Simulation summary

## InGaZnO4 (amorphous, quench rate = 270 K/ps), O atom (bonded to 2 In, 1 Ga and 1 Zn; to 1 In, 1 Ga and 1 Zn without the defect; 2.97 Å from the defect) at interstitial H (charge -1; as a hydroxyl; nearest metals Ga at 2.4 Å, In at 2.5 Å, Zn at 2.6 Å, In at 2.7 Å and Zn at 2.7 Å)
HSE06 on r²SCAN geometries results
remark: such values missed their lab check; a learned potential made the glass; it may ionize in a larger cell; metals trap two of the electrons, and in HSE06 such forms are almost never as stable as charge +1; includes a lasting rearrangement of the glass; the sign means little, as η is near 1
¹⁷O C_Q: 4.43 MHz